Computed values

RPBE gives the (11-20) surface plane of aluminium diboride (P6/mmm) (film thickness 12.0 Å) (remark: doubtful: it includes the strain energy of another functional's geometry) a surface energy σ of 1.81 J/m². DFT (PBE) predicts that a (001) film of In (about 13 Å thick, with Pd for the outermost In) has a mean NN distance of 2.761 angstrom, a thickness excluding van der Waals radii of 9.074 angstrom and a distance from a substituted site to the nearest host atom in the film of 2.673 angstrom. DFT (PBE) predicts that V substituting for Ti in geikielite (MgTiO3) (R-3) (1 in 8) has a ΔE_sub of 2.48 eV. DFT-LDA predicts that ordered Al0.25In0.75Sb (P-43m) (remark: doubtful: it includes the strain energy of another functional's geometry) has a mixing energy relative to AlSb and InSb in the F-43m structure of 4.992 meV atom⁻¹. DFT (PBE) gives Pb2K2Si2O7 (P-3) an E_f of -2.09 eV per atom. RPBE predicts that the (010) surface plane of WCa2N2 (C2/m) (film thickness 7.8 Å) has a density of electronic states g(E) within roughly 0.2 eV on either side of the Fermi level of 0.400 states/eV per atom. DFT-LDA predicts that the (10-10) surface plane of alpha-PbMgNa2 (film thickness 13.4 Å) has a surface energy σ of 0.80 J/m². RPBE gives neutral V_O (site 4 of 5) in TiSrGeO5 (P2_1/c) (supercell of 32 atoms) a theoretical widest band gap in the vicinity of the Fermi level of 2.536 eV and a theoretical E_gap (HOMO-LUMO) of 0.000 eV. DFT (r2SCAN) gives the (101) surface plane of copper monoxide (P4_2/mmc) (film thickness 5.1 Å) a density of electronic states g(E) within roughly 0.2 eV on either side of the Fermi level of 0.620 states/eV per atom. SevenNet-0 (machine-learned potential) predicts that BaSrTiPbO6 (Pmm2) has an E_f of -2.42 eV per atom. DFT (PBEsol) gives the (100) surface plane of InBAsP (Pmn2_1) (film thickness 3.7 Å) a mean NN distance of 2.070 angstrom, a film thickness t from the outermost nuclear positions of 2.361 angstrom and a minimum atomic pair distance r_min of 1.894 angstrom. MACE-MPA-0 (machine-learned potential) gives ordered Ba0.5Ca0.5H2GeO4 (I-4) (remark: doubtful: the cell and its end members may not have kept one structure) a mixing energy relative to BaH2GeO4 and CaH2GeO4 in the I-42d structure of 23.90 meV atom⁻¹. optB88-vdW gives the (010) surface plane of GST225 (Cm) (film thickness 9.0 Å) (remark: doubtful: it includes the strain energy of another functional's geometry) a surface energy σ of 0.35 J/m². DFT (PBEsol) predicts that ordered Sn0.2Ge0.8Se0.2Te0.8 (R3m) has a mean atomic volume of 26.3 A^3/atom. PET-MAD-S 1.6 (machine-learned potential) gives SnPbCs2Br6 (Fm-3m) a mean atomic volume of 40.5 A^3/atom. DFT (PBE) gives the (010) surface plane of CrLi2O3 (Cc) (film thickness 8.4 Å) a CBM depth below vacuum of 4.73 eV.